DFT results

Q: What does LAK give for a neutral Hf vacancy (site 1 of 2) in Hf3ZrO8 [I-42m] (24-atom cell, from the pure elements) (remark: doubtful: it includes the strain energy of another functional's geometry)?
A: The E_f is 15.3 eV.